First-principles data

crystal; symmetry; case; theory; result
CdAs2 (cadmium diarsenide); I4122; +1.6% biaxial strain in the (100) plane; PBEsol; "strain energy per atom 2.017 meV atom⁻¹; average in-plane stress (tensile positive) 0.857 GPa"
Hf2Zr2Se7Te; Pm; -1.5% uniaxial strain along [100]; rev-vdW-DF2; "strain energy per atom 1.784 meV atom⁻¹; uniaxial stress (+ tensile, − compressive) -1.457 GPa"
CH7N7O4; Pc; -3% biaxial strain in the (001) plane, other dimensions held; rVV10; "strain energy per atom 2.485 meV atom⁻¹; average in-plane stress (tensile positive) -1.612 GPa"
CoPtNi2Si4; Pm; +1% uniaxial strain along [100]; PET-OMat-S (machine-learned potential); "strain energy per atom 0.707 meV atom⁻¹; uniaxial stress (+ tensile, − compressive) 1.659 GPa"
CdSiO3; P21/c; +2% uniaxial strain along [010]; PBEsol; "strain energy per atom 2.415 meV atom⁻¹; uniaxial stress (+ tensile, − compressive) 3.047 GPa"
Au3Cd; I4/mmm; +1% uniaxial strain along [110]; PET-OMat-S (machine-learned potential); "strain energy per atom 0.261 meV atom⁻¹; uniaxial stress (+ tensile, − compressive) 0.417 GPa"
PbSnO3 (lead metastannate); I4/mcm; +1.5% biaxial strain in the (001) plane; r2SCAN; "strain energy per atom 4.609 meV atom⁻¹; average in-plane stress (tensile positive) 3.889 GPa"
Pt5Cu2Al7; Cmmm; -1.6% biaxial strain in the (001) plane; PET-OMat-S (machine-learned potential); "strain energy per atom 2.132 meV atom⁻¹; average in-plane stress (tensile positive) -1.503 GPa"